Computed values

Q: What does harmonic transition-state theory on optB88-vdW//rev-vdW-DF2 give for the reaction cyclo[CCCHCHCH]* → CCHCHCHC* on Rh(100) (remark: the same calculation in rev-vdW-DF2 missed its lab check on barriers)?
A: The 200 °C forward rate constant, log10(k/s⁻¹) is 5.7, the 300 °C forward rate constant, log10(k/s⁻¹) is 7.2, the 400 °C forward rate constant, log10(k/s⁻¹) is 8.2 and the log10 of the reverse rate constant in s⁻¹ at 300 °C is 0.8.